Within HSE06, a F_O-Ti_Zr pair in baddeleyite (ZrO2) (charge 0, spin 1/2, on the O site with 3 Zr at a mean 2.09 Å, about C1 symmetry, nucleus: Zr with 7 O at 2.07 to 2.26 Å, 3.41 Å from the atom with the most spin) (remark: hardly checked against measurements for such a metal; the isotropic part is numerically unsure by about 3 MHz; the isotropic part lacks core polarization) is found to have a ⁹¹Zr Fermi contact term A_iso of -3.85 MHz.